Calculations on one NH3 molecule in a-SiO<sub>2</sub> (at one cell's bottleneck, in a ring of 10 Si and 10 O atoms, centred 2.48 Å from the nearest atom of the undisturbed glass, closest contact H to O 2.11 Å, at the transition state) with r²SCAN+rVV10 (remark: a learned potential made the glass; a lower path may be missing) yield a highest harmonic vibrational wavenumber of the guest in the rigid glass of 3660 cm⁻¹, a rigid-host harmonic frequency ω of guest mode 2 (in descending order of frequency) of 3570 cm⁻¹, a 3rd highest guest harmonic frequency in the frozen-host approximation of 3470 cm⁻¹, a 4th highest harmonic frequency of the guest (host atoms fixed) of 1640 cm⁻¹, a 5th highest harmonic frequency of the guest (host atoms fixed) of 1620 cm⁻¹ and a 6th highest harmonic frequency of the guest (host atoms fixed) of 1140 cm⁻¹.